DFT results

Within r2SCAN, RuCoP (F4̄3m, cubic) is found to have a density of states at the Fermi level of 1.07 per eV per atom.
Within r2SCAN, Sc4IrPd2Ag (R-3m) is found to have a density of states at the Fermi level of 0.52 per eV per atom.
Hf₄InS₈ (R3̄m, rhombohedral) was studied in r²SCAN+rVV10, where its density of states at the Fermi level equals 0.31 per eV per atom.
Within r2SCAN, AgNi₄Sc (F4̄3m, cubic) is found to have a density of states at the Fermi level of 0.79 per eV per atom.